Formula, Space group, Method, Remark, Mixing energy relative to C4N2H12Br and C4N2H12Cl in the P21/c structure [meV per atom]
triclinic C16N8H48BrCl3, "P1, triclinic", DFT-LDA, doubtful: it includes the strain energy of another functional's geometry, 0.345